First-principles data

[WC] Cd2AsCl(11-20) surface (P3m1), t_film = 8.9 Å: electron affinity = 4.49 eV
[PBE] HFeSe2(010) surface (Pnnm), t_film = 5.9 Å: shortest distance between two atoms = 1.525 Å
[PBEsol] Ni12AlGeSi2 (I4/mmm): calculated band gap = 0.00 eV
[PET-OMat-S (machine-learned potential)] trogtalite (cobalt diselenide): energy of formation = -0.28 eV/atom; vs measured: formation enthalpy = -92.5 kJ/mol, or -0.32 eV/atom (298.15 K, from cell measurements at 343 to 431 K, electrochemical cell)
[PBE] Re3S4Cl (P-1), sheet, 2 layers: electron affinity = 5.17 eV
[PBE] GaAl2N3 (P3m1), In-on-Ga substitution (site 2 of 2), 1/8 substitution: lattice constant a = 3.171 Å, lattice constant c = 15.39 Å, mean distance from the doped site to its 4 nearest neighbours = 2.101 Å, change in volume per atom = 1.470 %
[PBE0@PBE] CdI2-type hafnium(IV) sulfide, two-dimensional (2D) nanosheet, layer count 2: electron affinity = 4.51 eV
[LDA] RbKAl2F8 (Cmmm) (remark: doubtful: it includes the strain energy of another functional's geometry): energy of mixing from KAlF4 and RbAlF4 in the P4/mbm structure = 1.298 meV/atom
[PBE] barium silicide (P6/mmm), neutral Si vacancy, barium-rich, 36 atoms/cell (remark: doubtful: it includes the strain energy of another functional's geometry): defect formation energy = -0.46 eV
[MS2] magnesium monoxide, (0001)-oriented film, thickness of about 11 Å, with substitution of the outermost Mg by Ni: work function = 4.32 eV
[PBEsol] NaCrSe2 (R-3m), Pt-on-Cr substitution, 25% Pt doping: lattice constant a = 3.738 Å, lattice constant c = 20.22 Å, mean distance from the doped site to its 6 nearest neighbours = 2.558 Å, change in volume per atom = 1.160 %
[r2SCAN] lead zirconate titanate 50/50 (P4mm), neutral Zr-on-Pb antisite (site 2 of 2), 30-atom supercell, referenced to the pure elements (remark: doubtful: it includes the strain energy of another functional's geometry): defect formation energy = -1.60 eV
[PBEsol] w-aluminium nitride, Ga-on-Al substitution, +2.4% biaxial strain in the (0001) plane, 1/36 doping: lattice constant a = 3.189 Å, lattice constant c = 4.915 Å, mean distance from the doped site to its 4 nearest neighbours = 1.964 Å, change in volume per atom = 0.205 %
[PBE] titanium monosilicide, (100)-oriented film, thickness of about 11 Å, with substitution of the outermost Ti by Zr (remark: doubtful): density of states within about 0.2 eV of the Fermi level = 0.562 states/eV per atom
[PBE] germanium(II) sulfide, two-dimensional (2D) nanosheet: calculated band gap = 1.66 eV
[PBEsol] Ni2In3 (P-3m1), (0001) surface, 15.8 Å film: surface energy = 1.23 J/m2
[rSCAN] K2TaNbO6 (Fm-3m), neutral Nb vacancy, 40-atom cell, from the pure elements (remark: doubtful: it includes the strain energy of another functional's geometry): defect formation energy = 18.85 eV
[PBE] Ga5AlN6 (Cm): lattice constant a = 16.64 Å, lattice constant b = 3.203 Å, lattice constant c = 5.210 Å
[PBEsol] Ti2GeSi3(100) surface (C2), t_film = 8.4 Å: density of states within about 0.2 eV of the Fermi level = 0.486 states/eV per atom
[HSE06@PBE] Ga2AlPAs2 (Cm): calculated band gap = 2.09 eV
[optB88-vdW] Ag3Sb(100) surface (Pmmn), t_film = 9.8 Å: density of states within about 0.2 eV of the Fermi level = 0.215 states/eV per atom
[PBEsol] ZnN2O6 (Pa-3), Mg-on-Zn substitution, 1/4 substitution: lattice constant a = 7.509 Å, mean distance from the doped site to its 6 nearest neighbours = 2.096 Å, change in volume per atom = 0.564 %
[LDA] LiH2N (C2), neutral H vacancy (site 1 of 2), 32-atom supercell, referenced to the pure elements (remark: doubtful: it includes the strain energy of another functional's geometry): defect formation energy = 2.92 eV
[PET-OMat-S (machine-learned potential)] Co4NiSi10 (P-1), neutral Si vacancy (site 5 of 5), 30-atom supercell, referenced to the pure elements: defect formation energy = 2.00 eV